Calculated properties

Q: What does HSE06 give for a (101) film of CaCu4Zn4 (about 11 Å thick (on the ordered crystal's own axes))?
A: The N(E) within ~0.2 eV of E_F is 0.331 states/eV per atom.